Compound	Space group	Case	experimental value	Theory	Remark	Result
Pt3PdSi4	Pm	+1% biaxial strain in the (010) plane	-	MACE-MPA-0 (machine-learned potential)	-	cell volume per atom 15.2 A^3/atom
Al2ScInN4	R3m	-	-	PET-MAD-S 1.6+D3(BJ) (machine-learned potential)	-	cell volume per atom 10.0 A^3/atom
In4Se3S	P3m1	-	-	PET-MAD-S 1.6+D3(BJ) (machine-learned potential)	without LO-TO splitting	highest optical phonon frequency at Γ 274 cm-1
SnSiO4	Pmn21	+1% biaxial strain in the (001) plane	-	rigid-ion Morse (force field)	-	cell volume per atom 10.2 A^3/atom
MnCuAlSn intermetallic	P4mm	-	-	PBEsol	-	enthalpy of formation 0.04 eV per atom
PbCd2S3	Cmmm	-	-	PBEsol	-	density 6.034 g/cm3; mean distance to the closest neighbouring atom 2.610 Å; a-axis length 5.138 Å; b-axis lattice constant 14.89 Å; unit-cell parameter c 3.801 Å; average distance from the Pb site to its 8 nearest neighbors 3.130 Å
Sc2AlGaO6	R3	+2.4% biaxial strain in the (0001) plane, other dimensions held	-	PBEsol	-	mean distance to the closest neighbouring atom 1.970 Å; min. Ga–1NN distance 1.965 Å; longest Ga bond length in the first coordination shell 2.141 Å
GeSc2Te4	-	ultrathin sheet	-	WC	-	conduction-band effective mass 1.20 m0
EuSc2PdSi3	Pnma	-	-	PBE+U	-	max. atomic spin moment ms 6.730 μB
Pb3GeSSe2Te	-	ultrathin sheet, uniaxial Δa/a0 = -0.75%, with a the shortest lattice vector	-	PBEsol	doubtful	electron affinity χ 3.66 eV
HfTi2TaO8 (hafnium titanium tantalum oxide)	Cmmm	-	-	CHGNet 0.3.0 (machine-learned potential)	-	lowest zone-center optical phonon frequency (negative if imaginary) -42.17 cm-1
BaPbTiSnO6	P42/mmc	-2.4% uniaxial strain along [001]	-	RPBE	-	conduction-band effective mass 0.73 m0
Nb4NiP (niobium nickel phosphide)	P4/mcc	-	-	PBE	-	max. atomic spin moment ms 0.000 μB
Fe9Ga2Si (iron gallium silicide)	I4/mmm	-	-	PET-OMat-S (machine-learned potential)	-	elastic tensor component C44 130.4 GPa
AlIn intermetallic	P4/mmm	+3% uniaxial deformation along [001]	-	PBE	-	cell volume per atom 22.3 A^3/atom
LaLuO3	P3m1	-	-	PBEsol	-	lowest zone-center optical phonon frequency (negative if imaginary) 99.62 cm-1; relative permittivity εr (electronic contribution, averaged over directions) 4.779; n∞ (orientational average) 2.186; optical birefringence (extraordinary minus ordinary) -0.034
cubic strontium titanate	-	starting symmetry: Pmmm	band gap = 3.2 eV (cubic perovskite)	r2SCAN	-	calculated electronic band gap 2.37 eV
SnSi3	P3m1	-	-	SCAN	-	density of states N(E) averaged over approximately EF ± 0.2 eV 0.056 states/eV per atom
MgHgSe2	Pm	-	-	PBEsol	-	min. Mg–1NN distance 2.569 Å; longest Mg bond length in the first coordination shell 2.578 Å
GeCTe4	Cc	-	-	r²SCANh	-	calculated electronic band gap 0.91 eV
Mo2Ni intermetallic	Fm-3m	-	-	PBEsol	doubtful	Fermi-surface average of vF 3.598 10⁵ m/s
InAlPSb	Pmm2	+2.4% uniaxial strain along [001], other dimensions held	-	PBEsol	without LO-TO splitting	highest optical phonon frequency at Γ 351 cm-1
NbWSe4 (niobium tungsten selenide)	P-6m2	-	-	rVV10	-	cell volume per atom 22.1 A^3/atom
YSc4InN6	C2	-	-	r2SCAN	-	enthalpy of formation -1.74 eV per atom